Calculated properties

Ga<sub>2</sub>Al<sub>2</sub>As<sub>3</sub>Bi (Fmm2) by r2SCAN (remark: without LO-TO splitting) -> highest zone-center phonon 357 cm⁻¹
GaAl<sub>2</sub>N<sub>3</sub> (I-4m2), +0.8% uniaxial strain along [100] by PBEsol (remark: without LO-TO splitting) -> highest zone-center phonon 759 cm⁻¹
TiSiC<sub>2</sub> (P6<sub>3</sub>mc) by PBEsol (remark: without LO-TO splitting) -> highest zone-center phonon 790 cm⁻¹
La<sub>2</sub>Ni<sub>3</sub>Ga (P-6m2) by SevenNet-l3i5 (machine-learned potential) (remark: without LO-TO splitting) -> highest zone-center phonon 226 cm⁻¹
Ag<sub>2</sub>CuAsO<sub>4</sub> (I-4) by r2SCAN (remark: without LO-TO splitting) -> highest zone-center phonon 733 cm⁻¹
HfZr3B4 (Cm) by r2SCAN (remark: without LO-TO splitting) -> highest zone-center phonon 605 cm⁻¹
Ir4N (Pm-3m) by r2SCAN (remark: without LO-TO splitting) -> highest zone-center phonon 204 cm⁻¹
LiAgB<sub>2</sub>O<sub>4</sub> (I-4) by MACE-MPA-0 (machine-learned potential) (remark: without LO-TO splitting) -> highest zone-center phonon 940 cm⁻¹